Simulation summary

Calculations on the gas-phase dissociative electron attachment e⁻ + Hdmpd → (CH3)2CCHCCH2 + CH3⁻ (parent molecule: 2,4-dimethyl-1,3-pentadiene) with r2SCAN-D4//ωB97X-D3(BJ) (remark: not checked against measurements) yield an E_th (thermochemical, 0 K) of 3.33 eV.
Calculations on a vacuum-separated HfO₂ (001) slab containing 6 cation layers and constructed from the monoclinic structure (space group P21/c) (2×1 cell, bare, doped with 2 Al for Hf and 1 O vacancy per 53 Å² cell, dopants in the middle layers) with one-shot HSE06 on r2SCAN+rVV10 orbitals and geometries (remark: not checked against measurements; the k-mesh can miss a band edge) yield a depth of the valence band maximum below the higher of the two surface vacuum levels of 8.19 eV, an ionization potential (IP) at the face with the lower vacuum level of 7.97 eV, a depth of the conduction band minimum below the higher of the two surface vacuum levels of 2.97 eV, a χ (surface with lower E_vac) of 2.76 eV and a calculated E_gap (counting any surface states) of 5.22 eV.
With transition-state theory with Eckart tunneling on r2SCAN-D4//ωB97X-D3(BJ), we obtain for the gas-phase protolysis Si(CH3)3(N(CH3)2) + HI → SiI(CH3)3 + HN(CH3)2 (remark: the same calculation in ωB97M-V missed its lab check on rates; overstated, as the saddle lies below the reactants) a log10 rate constant (cm3 molecule-1 s-1, 100 °C, high-P limit) of -16.3, a log10 rate constant (cm3 molecule-1 s-1, 200 °C, high-P limit) of -15.9, a log10 rate constant (cm3 molecule-1 s-1, 300 °C, high-P limit) of -15.7 and a log10 rate constant (cm3 molecule-1 s-1, 400 °C, high-P limit) of -15.5.
Calculations on substitutional Fe in diamond cubic Si (charge 0, spin 2, about Cs symmetry, nucleus: Si with 3 Si at 2.33 to 2.37 Å and 1 Fe at 2.39 Å, 2.39 Å from the atom with the most spin, mean of 2 alike) with r2SCAN on HSE06 geometries yield an integrated spin magnetization in the atom's Voronoi volume of 0.085 electrons.
Calculations on the etch step *AuF2 + *F → AuF3(g) (the Au is an adatom, and takes F from the terrace) on Au(111) with 3.4 F per nm² on its terrace (1.16 nm² cell) with RPBE//r2SCAN+rVV10 (remark: not checked against measurements; a higher saddle may lie on the way) yield an activation energy of 0.71 eV, a backward barrier from the adsorbed product state of 0.33 eV and a largest cumulative energy rise from any state to a later one on the reaction and desorption pathway of 1.69 eV.
With ωB97M-V//ωB97X-D3(BJ), we obtain for the CF₃CF₂CH₂ + H⁺ dissociation channel of isolated CF₃CF₂CH₃⁺ (parent molecule: 1,1,1,2,2-pentafluoropropane) (remark: not checked against measurements) an E_diss at 0 K of 6.52 eV.
With ωB97M-V//ωB97X-D3(BJ), we obtain for the gas-phase dissociative ionization e⁻ + SbH2Ph → SbHPh⁺ + H + 2 e⁻ (remark: not checked against measurements) an E_th (thermochemical, 0 K) of 10.15 eV.
With DFT-r2SCAN, we obtain for a complex of Hf-site Si and an O-site vacancy in monoclinic HfO₂ (charge +2, on the O site with 3 Hf at 2.04 to 2.14 Å and the O site with 4 Hf at 2.14 to 2.25 Å, atom: Si with 4 O at 1.67 to 1.70 Å, part of the defect) a net Bader charge on Si in the ground state of 3.17 e.
Calculations on the reaction WOCl4* + SiH3* → WOCl3* + SiH3Cl* on Si-terminated tetragonal WSi2(112) with optB88-vdW//rev-vdW-DF2 (remark: the same calculation in rev-vdW-DF2 missed its lab check; further bonds break past the saddle) yield a transition-state energy relative to the separately adsorbed reactants of 1.20 eV.
With scalar-relativistic Hartree-Fock, we obtain for the H–Ti pair (neutral atoms, isolated) (lowest electronic state found, unrestricted calculation) (remark: unlike r2SCAN's) a number of unpaired electrons (n_α − n_β) at r = 0.5 Å of 1, a number of unpaired electrons (n_α − n_β) at r = 0.6 Å of 1, a number of unpaired electrons (n_α − n_β) at r = 0.9 Å of 1, a number of unpaired electrons (n_α − n_β) at r = 1 Å of 1 and a number of unpaired electrons (n_α − n_β) at r = 1.1 Å of 1.
With r2SCAN on r2SCAN+rVV10 geometries, we obtain for the reaction Si-O + HF → Si-F + H-O of one molecule with one Si-O bond in OSG network (SiCOH) of composition Si₂₇C₁₈O₄₅H₅₄ with 1.5 silicon atoms per CH3 group (r(Si–O) = 1.64 Å, θ(Si–O–Si) = 134°, one bond selected for low E_product, attacked Si CN = 3 (O) + 1 (C), leaving O CN = 2 (Si)) (remark: the same calculation in r2SCAN+rVV10 missed its lab check on reaction energies; the glass is a bond-switching model) an energy change on reaction, starting from the free gas and the gas-free glass (negative when favoured) of -0.70 eV.
Calculations on H interstitial in amorphous Ga-Zn-O (Ga:Zn = 1:5) (150-atom supercell, sample 3) with DFT-HSE06 (remark: a learned potential made the glass; not checked against measurements; the RPA puts such levels lower in energy) yield a charge transition level ε(+1/-1) below the CBM using the lowest-energy site of each charge state (-1 state restricted to the hydride) of -0.54 eV and an E_CBM − ε(+1/-1), each charge state in its own ground-state site of -0.43 eV.
With HSE06 on r2SCAN geometries, we obtain for a Zn atom (bonded to 4 O; 2.30 Å from the defect) at interstitial H (charge -1; as H on metal; nearest metals In at 1.8 Å, Zn at 1.9 Å, Zn at 1.9 Å, Zn at 2.3 Å and Ga at 3.2 Å) in a-InGaZnO (In:Ga:Zn = 2:1:1) (remark: such values missed their lab check; a learned potential made the glass; usually not the lowest form at this charge) a ⁶⁷Zn NQCC (C_Q) of 15.6 MHz.
Calculations on (110)-twinned MnP-type NiSi with Ni replaced by Mn at the twin boundary (solute coverage of 1.47 nm⁻²) with DFT-r2SCAN yield a min. Mn-Si interatomic distance, d_min of 2.30 Å, a min. Mn-Ni interatomic distance, d_min of 2.60 Å, a Bader charge of the Mn solute of 0.22 e and a solute-induced expansion normal to the boundary (relative to the clean boundary) of 0.01 Å.
With DFT-r2SCAN, we obtain for an O atom (bonded to 2 Ga and 1 Zn; 2.99 Å from the defect) at an O vacancy holding one H (charge -1; as H on metal; the missing O was bonded to 1 In and 3 Zn; nearest metals In at 1.6 Å, In at 1.8 Å, Zn at 2.0 Å, Zn at 3.6 Å and In at 3.9 Å) in a-InGaZnO₄ cooled at a rate of 270 × 10¹² K/s (remark: not checked against measurements; a learned potential made the glass; metals trap two of the electrons, and in HSE06 such forms are almost never as stable as charge +1; includes a lasting rearrangement of the glass; without the cell's charged background, about 0.2 eV higher per unit of positive charge; with the core hole its sign may differ) a ΔE_B(O 1s, initial state) with respect to the pristine-film O average of 0.49 eV and a ΔE_B(O 1s, initial state) with respect to the same site in the defect-free cell of -0.08 eV.
Calculations on ring-closed CH₂CH₂CH₂CH₂CHCH adsorbed on the aluminum-terminated (110) face of Al₃Ti with optB88-vdW//rev-vdW-DF2 (remark: the same calculation in rev-vdW-DF2 missed its lab check) yield an adsorption energy ΔE_ads (exothermic negative) of -0.65 eV and a formation energy referenced to gas-phase CH₄ and H₂ of 4.57 eV.
With r2SCAN+rVV10//rev-vdW-DF2, we obtain for the decomposition of chemisorbed or physisorbed CH₂CHCH to surface-bound CHCHCH and H on Al/Co-terminated CoAl(110) (remark: the same calculation in rev-vdW-DF2 missed its lab check; the slab's lower magnetic state isn't used) an activation energy (E_a) relative to the adsorbed reactant state of 0.32 eV.
Calculations on gaseous NiCl(C2H4) (name: chloro(ethylene)nickel) with ωB97M-V//ωB97X-D3(BJ) (remark: not checked against measurements) yield an adiabatic ionisation potential (AIP) of 8.62 eV.
Calculations on N on O's site next to Si on In's site in bixbyite In2O3 (Ia-3) (charge 0, C1 symmetry, local vibrational mode: the 5th highest of 7 found about its light atoms) with DFT-r2SCAN (remark: the structure may be metastable in r2SCAN) yield a fractional contribution to the mode's kinetic energy from the larger contributor of 2 oxygen atoms 1.72 Å from the defect's silicon of 0.23, a KE(O)/KE(mode) for O at 1.72 Å from defect Si (lower ratio of 2 such atoms) of 0.21, a fractional contribution of the defect's silicon atom to the kinetic energy of the mode of 0.19, a fractional contribution of a nearby oxygen atom to the kinetic energy of the mode (greater of 2 such contributions) of 0.04, a squared amplitude of the normalized mass-weighted eigenvector on a nearby O atom (smaller value of 2 such atoms) of 0.03 and a fractional contribution of the defect's nitrogen atom to the kinetic energy of the mode of 0.02.
Calculations on InP (F-43m) with Si on 1.56% of the P sites (3.1×10²⁰ cm⁻³) (periodic array of neutral dopants, at the undoped r2SCAN+rVV10 lattice, no spin-orbit coupling) with LAK on r2SCAN geometries (remark: not checked against measurements) yield an E_V(doped) − E_V(undoped) with the host cores aligned of 0.115 eV, a Bloch character retained by the valence band edge of 79 %, a fraction of the valence band edge state on silicon of 6.5 %, a conduction-band shift ΔE_c relative to the undoped crystal, aligned at the host cores of 0.039 eV, an unfolded weight at the conduction band edge E_c of 98 % and an atom-projected weight of Si at the conduction band edge E_C of 0.4 %.
With scalar-relativistic r2SCAN, we obtain for an isolated pair of neutral Mg and Pd atoms (lowest electronic state found) an energy of the next electron configuration found above the lowest at 0.6 Å separation of 0.52 eV, an energy of the next electron configuration found above the lowest at 0.8 Å separation of 0.68 eV, an energy of the next electron configuration found above the lowest at 0.9 Å separation of 0.06 eV, an energy of the next electron configuration found above the lowest at 1 Å separation of 0.23 eV, an energy of the next electron configuration found above the lowest at 1.1 Å separation of 0.22 eV and an energy of the next electron configuration found above the lowest at 1.2 Å separation of 0.72 eV.
Calculations on an isolated slab with 3 metal-atom layers built from bulk non-polar Pbcn ZrO₂ in the (111) orientation (orientation given in the axes of a 5.0 × 5.6 × 5.2 Å cell, both faces clean) with LDA on r2SCAN+rVV10 geometries (remark: not checked against measurements; the Pbcn crystal isn't quite a minimum; the film left that phase as it relaxed, and what it became depends on the search) yield a surface excess energy per unit area relative to the parent crystal, averaged over both sides of 1.192 J m⁻², an E − E(bulk monoclinic P21/c) of 795.8 meV per cation and an absolute value of the vacuum-level discontinuity across the film of 0.00 eV.
With transition-state theory on r2SCAN+rVV10, we obtain for the reaction O-H* + HfCp2Me2 → O-Hf(C5H5)2Me* + CH4 (HfCp2Me2 = bis(cyclopentadienyl)dimethylhafnium) on amorphous Al2O3 with 7.2 OH per nm² (1.11 nm² cell, gas at 10 Pa) (remark: this method missed its lab check on sticking probabilities; one patch of a glass that a learned potential made; the slab has a lower form) a base-10 logarithm of the reverse rate coefficient in s⁻¹ at 250 °C of -8.1 and a lg of the reactive collision probability at the surface at 250 °C of -0.3.
With scalar-relativistic ωB97M-V, we obtain for the He–Tc pair (neutral atoms, isolated) (lowest state found, referenced to the free atoms) (remark: not checked against measurements) an interatomic potential energy U(r) at r = 0.7 Å of 69.86 eV, an interatomic potential energy U(r) at r = 0.8 Å of 43.02 eV, an interatomic potential energy U(r) at r = 0.9 Å of 26.97 eV, an interatomic potential energy U(r) at r = 1 Å of 16.97 eV, an interatomic potential energy U(r) at r = 1.1 Å of 10.67 eV and an interatomic potential energy U(r) at r = 1.2 Å of 6.750 eV.
With RPBE//rev-vdW-DF2, we obtain for the splitting of surface-bound CH₃CH₂CH₃ into surface-bound CH₃CH₂CH₂ and one hydrogen adatom on the molybdenum/silicon-terminated (110) face of tetragonal MoSi₂ (remark: the reactant is unbound in this method, so this means little) an activation energy (E_a) relative to the adsorbed reactant state of 1.23 eV.
Calculations on ligand dissociation Ru(CH₂C(CH)CH₂)(CO)₃* → Ru(CO)₃* + CH₂C(CH)CH₂* on the (101̄1) facet of Ru with rev-vdW-DF2 (remark: this method puts whole depositions too far uphill; a ligand is bound by another atom than usual) yield a surface reaction energy ΔE, each adsorbate in its own cell of 0.00 eV.
Calculations on gaseous SiMe(OMe)3 (name: trimethoxy(methyl)silane) with ωB97M-V//ωB97X-D3(BJ) yield an O 2p character of the orbital vacated on vertical ionization of 60 %, a C 2p character of the orbital vacated on vertical ionization of 23 %, a H 1s character of the orbital vacated on vertical ionization of 12 % and a root-mean-square radius of the orbital emptied on vertical ionisation of 2.1 Å.
Calculations on the gas-phase dissociative electron attachment e⁻ + InF3(PMe3) → InF2(PMe3)⁻ + F with ωB97M-V//ωB97X-D3(BJ) (remark: not checked against measurements) yield an E_th (thermochemical, 0 K) of 2.46 eV.
Calculations on the gas-phase silylation Pt(CH3)2(cod) + Si2H6 → Pt(SiH3)(CH3)(cod) + SiH3CH3 (cod: 1,5-cyclooctadiene) with PBE0-D3(BJ)//ωB97X-D3(BJ) (remark: not checked against measurements) yield a TS enthalpy at 298 K relative to separated reactants (singlet pathway, step 2 of 2) of 18.6 kJ/mol.
Calculations on Si-doped t-HfO₂ (P42/nmc, 18.8% Si on cation sites) (σ = 0, single SQS configuration, Hf₂₆Si₆O₆₄) with HSE06 on r2SCAN+rVV10 geometries (remark: not checked against measurements; the tetragonal cell is distorted, and is tetragonal only on average) yield a calculated E_gap (counting any defect levels) of 5.77 eV.
With r2SCAN+rVV10//rev-vdW-DF2, we obtain for the reaction CH3NCH2* → CH3NCH* + H* on Al/Sc-terminated Al3Sc(111) (remark: the same calculation in rev-vdW-DF2 missed its lab check) an activation energy (E_a) relative to the adsorbed reactant state of 0.67 eV and an E_TS relative to the gas-phase reactant of -1.54 eV.
With B3LYP-D4/C-PCM, we obtain for Si–O bond scission by H₃PO₄(aq) in the SiF₃-OB(OH)₂ cluster model of borosilicate glass (explicit solvation by 3 further H2O, 1 mol dm⁻³ etchant, by an associative mechanism) (remark: this method missed its lab check; rough, as its top isn't a saddle) a ΔG at 25 °C from the lower to the upper of the two points defining the ωB97M-V barrier of 14.9 kJ/mol.